Simulation summary

With r2SCAN meta-GGA, we obtain for Li₂PS₄Tl (I4̄2m) an average net Bader charge per Li atom of 0.90 e, an average net Bader charge per Tl atom of 0.62 e, an average net Bader charge per P atom of 1.56 e and an average net Bader charge per S atom of -1.00 e.
With r2SCAN meta-GGA, we obtain for UMnB4 (Pbam) an average net Bader charge per U atom of 1.68 e, an average net Bader charge per Mn atom of 0.61 e and an average net Bader charge per B atom of -0.57 e.
With r2SCAN meta-GGA, we obtain for Al₂As₃Na₃ (Cmcm) an average net Bader charge per Na atom of 0.84 e, an average net Bader charge per Al atom of 2.00 e and an average net Bader charge per As atom of -2.17 e.
Calculations on In₅LaPt (P4/mmm) with r2SCAN meta-GGA yield an average net Bader charge per La atom of 1.26 e, an average net Bader charge per Pt atom of -1.34 e and an average net Bader charge per In atom of 0.02 e.